Computed values

formula  space group  case  method  result
orthorhombic Nb-Cu compound NbCu  Cmcm, No. 63  in the unit cell of NbIr  mTASK  average DOS within approximately ±0.2 eV of the Fermi level 0.824 states/eV per atom; mean magnitude of the group velocity on the Fermi surface 3.234 10⁵ m/s
LaPtIn3  I4mm  -  BEEF-vdW  average DOS within approximately ±0.2 eV of the Fermi level 0.520 states/eV per atom; Voigt–Reuss–Hill shear modulus 19.12 GPa; E_Hill 52.05 GPa; C11 85.28 GPa; C12 45.17 GPa; C13 56.11 GPa